| Formula | Space group | Case | Method | Remark | Result |
|---|---|---|---|---|---|
| Mo2S3Se | P-3m1 | +3% biaxial strain in the (0001) plane | GFN1-xTB (tight binding) | doubtful: it relaxed to a cell whose proportions differ from the given one's by over 8% | volume 19.5 Å³/atom |
| MnFeCo$_{2}$Ni$_{4}$ | Pmm2 | -2% uniaxial strain along [100] | DFT-PBEsol | - | net moment 1.39 μB/atom |
| Pb$_{3}$Si | P$\bar{4}$m2 | - | DFT-r2SCAN | - | density of states within about 0.2 eV of the Fermi level 0.217 states/eV per atom; mean Fermi velocity 6.762 10⁵ m/s |
| Ti$_{3}$MoSi$_{3}$Ge | Pm | -3% uniaxial strain along [100] | DFT (LDA) | - | density of states within about 0.2 eV of the Fermi level 0.605 states/eV per atom |